Simulation summary

| Crystal | Symmetry | System | Method | Result |
|---|---|---|---|---|
| GaHg2AgS4 | Pmn21 | - | r2SCAN+rVV10 | formation energy -0.4 eV/atom |
| Ca3Au3In | Pnma | (201) surface | r2SCAN | work function 3.1 eV |